## In2SeS2 (I4_1md)
r2SCAN+rVV10 results
elastic tensor component C11: 45.9 GPa
elastic tensor component C12: 8.6 GPa
elastic tensor component C13: 10.2 GPa
elastic tensor component C33: 36.0 GPa
elastic tensor component C44: 13.7 GPa
elastic tensor component C66: 6.1 GPa

## Eu2VMoO6 (P-1)
r2SCAN+U results
ρλ along the worst axis: 411 ×10⁻¹⁶ Ω m²

## Tl3Sc3PaSe8 (R-3m)
r2SCAN+rVV10 results
energy offset ΔE to the next same-spin valence band: 0.65 eV

## Mg3In2Se6 (R3)
r2SCAN+rVV10 shifted to the HSE06 gap results
calculated offset of the absorption onset above the band gap: 0.35 eV
optical absorption edge at 10 μm⁻¹ (direct transitions only): 3.40 eV
direct-transition absorption coefficient α(589 nm): 0.52 per μm
maximum theoretical PV efficiency for a 0.5-micrometer-thick absorber (direct absorption only): 16.4 %

## Eu5Pb3 (I4/mcm)
r2SCAN results
ωp: 1.24 eV
rms electron group velocity at EF: 1.07 ×10⁵ m/s
figure of merit ρ0λ: 51.1 ×10⁻¹⁶ Ω m²
smallest intraband plasma frequency: 0.60 eV
ħω_p (max): 1.98 eV
ρ0λ along the best axis: 25.0 ×10⁻¹⁶ Ω m²

## La2PdGa3Al4 (P-4m2)
r2SCAN results
mean Bader atomic volume of lanthanum: 23.0 Å^3
mean Bader atomic volume of palladium: 26.7 Å^3
mean Bader atomic volume of gallium: 26.7 Å^3
mean Bader atomic volume of aluminum: 12.1 Å^3

## CaPd2Sn2 (C2/m)
r2SCAN results
ωp: 4.77 eV
rms electron group velocity at EF: 7.94 ×10⁵ m/s
figure of merit ρ0λ: 17.9 ×10⁻¹⁶ Ω m²
smallest intraband plasma frequency: 4.22 eV
ħω_p (max): 5.27 eV
ρ0λ along the best axis: 15.9 ×10⁻¹⁶ Ω m²

## NbSe2I2 (C2/m)
r2SCAN+rVV10 results
electron effective mass parallel to the layers: 1.1 mₑ
electron DOS mass mde: 2.3 mₑ
effective DOS Nc (T = 300 K): 8.5e+19 cm⁻³
CB1–CB2 separation: 0.49 eV
mh*: 2.0 mₑ
in-plane effective mass of holes: 1.9 mₑ

## YSc2HfP4 (P2/m)
r2SCAN results
zz component of the Y electric-field-gradient tensor in its principal axis system: 0.59 ×10²¹ V/m²
asymmetry parameter of the electric field gradient at Y: 0.04
zz component of the Hf electric-field-gradient tensor in its principal axis system: -2.83 ×10²¹ V/m²
asymmetry parameter of the electric field gradient at Hf: 0.77
magnitude of CQ(Hf): 230 MHz
highest-frequency Hf NQR line: 46.2 MHz

## Y2IrPdIn4 (Amm2)
r2SCAN results
closest Ir–In contact distance: 2.74 Å
closest Pd–In contact distance: 2.75 Å
closest Y–Pd contact distance: 2.97 Å
closest Y–Ir contact distance: 3.00 Å

## FeNiP (I-4m2)
r2SCAN results
calculated E_gap: 0.00 eV

## SrNi2RhGa4 (R-3m)
r2SCAN results
mean Bader atomic volume of strontium: 20.6 Å^3
mean Bader atomic volume of nickel: 15.0 Å^3
mean Bader atomic volume of rhodium: 16.1 Å^3
mean Bader atomic volume of gallium: 17.6 Å^3

## CrFeCo2 (P4/mmm)
r2SCAN results
unscreened intraband plasma energy: 4.01 eV
ħω of the lowest plasmon: 11.69 eV
solar energy absorption of an opaque layer: 37 %
T_lum (film thickness 10 nm): 9 %
hyperbolic bandwidth: 0.00 eV
average interband ε₂ between 800 and 2500 nm: 34

## Ba3ScIrO6 (R-3c)
HSE06 results
calculated lowest direct bandgap: 3.55 eV
calculated electronic band gap Eg with SOC included: 3.38 eV
calculated minimum direct band gap with spin-orbit coupling: 3.44 eV

## Hf2Pd6Au (C2/m)
r2SCAN results
CIE 1976 lightness: 76
a* value: 0.00
CIE b*: 0.00
CIELAB chroma: 0.00

## Ag2MnAlSe4 (I-4)
r2SCAN+rVV10 results
closest Al–Se contact distance: 2.39 Å
closest Mn–Se contact distance: 2.47 Å
closest Ag–Se contact distance: 2.61 Å